Calculated properties

Bi1 Cl6 Cr1 Rb1 (C2, No. 5); r2SCAN+U+rVV10; site moments (Cr): 3.45 μB
Ge1 Mn6 Si1 (P4/mmm, No. 123); DFT-r2SCAN; volume: 13 Å³ per atom
La6Pd5Ag (Immm); DFT-r2SCAN; electrons per atom (filled shells, La 5d): 2.1; band centre from the Fermi level (filled shells, La 5d): -2.21 eV; electrons per atom (filled shells, La 4f): 0.2; band centre from the Fermi level (filled shells, La 4f): -2.06 eV; electrons per atom (filled shells, Pd 4d): 9.2; band centre from the Fermi level (filled shells, Pd 4d): -3.28 eV
Np1 P4 S12 (I4$_1$/a, No. 88); r2SCAN shifted to the HSE06 gap; calculated onset above band gap: 0.04 eV; onset of direct absorption at 10 per μm: 3.51 eV; direct absorption at 589 nm: 0.00 per μm; efficiency of an ideal solar cell 0.5 μm thick by direct absorption: 16.2 %
LaPt4In (F-43m); DFT-r2SCAN; interband ε2 (0.5 eV): 46; interband ε2 (0.75 eV): 56; interband ε2 (1 eV): 23; interband ε2 (1.25 eV): 35; interband ε2 (1.5 eV): 24; interband ε2 (2 eV): 29
La1 Pd2 Sc1 Si2 (P$\bar{3}$m1, No. 164); DFT-r2SCAN; absorption of a small sphere in water (400 to 700 nm): 16 μm²/μm³; absorption of a small sphere in water (700 to 1350 nm): 8.3 μm²/μm³
Rb3Np2PuSe6 (C2/m); r2SCAN+rVV10; effective density of valence states at 300 K: 2.4e+20 per cm³; distance to the next valence band of its spin: 0.03 eV; distance to the valence top of the other spin: 1.58 eV
Ge1 In2 K2 O6 (C2/m, No. 12); DFT-r2SCAN; electron mass (along a): 0.31 m_e; electron mass (along b): 0.31 m_e; electron mass (normal to the ab plane): 0.51 m_e
O12 Pb3 Yb4 (P$\bar{1}$, No. 2); DFT-r2SCAN; calculated band gap: 0.9 eV
Cl6 Na1 Pu1 Rb1 (P$\bar{3}$1c, No. 163); r2SCAN+rVV10; formation energy: -2.2 eV per atom
CrB-type LuGa; DFT-r2SCAN; elastic constant (C44): 53.6 GPa; elastic constant (C55): 82.2 GPa; elastic constant (C66): 49.0 GPa
Ca3Bi2Te6 (R-3m); r2SCAN+rVV10 shifted to the HSE06 gap; calculated onset above band gap: 0.26 eV; onset of direct absorption at 10 per μm: 1.98 eV; direct absorption at 589 nm: 19 per μm; efficiency of an ideal solar cell 0.5 μm thick by direct absorption: 26.9 %
C6H4N2O7U (C2); r2SCAN+rVV10; elastic constant (C11): 25.0 GPa; elastic constant (C12): 9.6 GPa; elastic constant (C13): 4.7 GPa; elastic constant (C22): 55.7 GPa; elastic constant (C23): 19.7 GPa; elastic constant (C33): 49.3 GPa
Mn2 Ni1 O24 P6 V3 (R3, No. 146); r2SCAN+U; bulk over shear modulus: 2.40; longitudinal sound speed: 7.87 km/s; transverse sound speed: 4.08 km/s; mean sound speed: 4.56 km/s; Debye temperature: 592 K; minimum lattice thermal conductivity: 1.7 W/(m K)
In3 Nb12 Ru1 (Pmmm, No. 47); DFT-r2SCAN; permittivity at 633 nm (ε1): -7.5; permittivity at 633 nm (ε2): 31
H6 N1 O2 P1 (Cmme, No. 67); DFT-HSE06; calculated band gap: 6.6 eV
Mg5ZnIn8 (I-4); DFT-r2SCAN; volume: 24 Å³ per atom
Ag2 Al2 S3 Te1 (C2, No. 5); DFT-r2SCAN; hole mass (at 6° from a): 1.9 m_e; hole mass (at 6° from the normal to the ab plane): 2.7 m_e; hole mass (along b): 3.8 m_e
Ag1 Ba1 F1 Se1 (P4/nmm, No. 129); DFT-r2SCAN; field gradient Vzz (Se): 5.56 ×10²¹ V/m²; field gradient's asymmetry (Se): 0.00; field gradient Vzz (F): 0.35 ×10²¹ V/m²; field gradient's asymmetry (F): 0.00
Ag1 Ga2 Mg1 Sr1 (Imm2, No. 44); DFT-r2SCAN; calculated band gap: 0.0 eV
Mg5 Pd6 Zr1 (Immm, No. 71); DFT-r2SCAN; reflectance (450 nm): 54 %; reflectance (550 nm): 61 %; reflectance (633 nm): 62 %; reflectance (650 nm): 64 %
Mo1 Ni1 Pt2 (Pmmm, No. 47); DFT-r2SCAN; states at the Fermi level per eV per atom of its element (Mo 4d): 0.99; states at the Fermi level per eV per atom of its element (Ni 3d): 0.93; states at the Fermi level per eV per atom of its element (Pt 5d): 0.38
Bi6 O19 Sr4 (I23, No. 197); DFT-r2SCAN; field gradient Vzz (Sr): -2.97 ×10²¹ V/m²; field gradient's asymmetry (Sr): 0.00; quadrupole coupling size (Sr): 21.9 MHz; highest NQR line (Sr): 3.65 MHz; field gradient Vzz (Bi): -6.50 ×10²¹ V/m²; field gradient's asymmetry (Bi): 0.77
Co8 Hf1 Mn1 Ti2 (R3m, No. 160); DFT-r2SCAN; magnetisation: 1.01 T; spin polarisation at Fermi level: -39 %
Fe3Ni2Pd2 (Cmmm); DFT-r2SCAN; volume: 13 Å³ per atom
InGeF7 (P21); DFT-r2SCAN; electrons per atom (filled shells, Ge 4p): 0.7; band centre from the valence band top (filled shells, Ge 4p): -4.12 eV; electrons per atom (filled shells, F 2p): 5.6; band centre from the valence band top (filled shells, F 2p): -1.88 eV
In1 Nb6 S8 (P$\bar{3}$, No. 147); DFT-r2SCAN; interband ε2 (3 eV): 10; interband ε2 (5 eV): 11
Co1 O6 Rh1 Sr2 (C2/m, No. 12); r2SCAN+U; electrons per atom (filled shells, Co 3d): 6.8; band centre from the Fermi level (filled shells, Co 3d): -5.19 eV; electrons per atom (filled shells, Rh 4d): 6.7; band centre from the Fermi level (filled shells, Rh 4d): -4.58 eV; electrons per atom (filled shells, O 2p): 5.1; band centre from the Fermi level (filled shells, O 2p): -3.04 eV
Ba2 Ni1 Rh2 (Immm, No. 71); DFT-r2SCAN; mean Bader charge (Ba): 1.08 e; mean Bader charge (Ni): -0.37 e; mean Bader charge (Rh): -0.90 e
Cs3 F6 Sb1 (R3, No. 146); r2SCAN shifted to the HSE06 gap; onset of direct absorption at 1 per μm: 5.96 eV; calculated onset above band gap: 0.09 eV; onset of direct absorption at 10 per μm: 5.96 eV; direct absorption at 589 nm: 0.00 per μm; efficiency of an ideal solar cell 0.5 μm thick by direct absorption: 0.0 %
Ca1 La2 Pt2 (P4/mbm, No. 127); DFT-r2SCAN; unscreened plasma energy of free electrons: 3.05 eV; lowest plasmon: 10.90 eV; plasmonic quality −ε1/ε2 at 633 nm: 0.50; sunlight absorbed by an opaque piece: 44 %; daylight through a 10 nm film: 43 %; width of hyperbolic range: 0.00 eV
In2 Pd8 Sc1 (C2/m, No. 12); DFT-r2SCAN; mean Bader basin volume (Sc): 10.0 Å³; mean Bader basin volume (Pd): 17.1 Å³; mean Bader basin volume (In): 15.2 Å³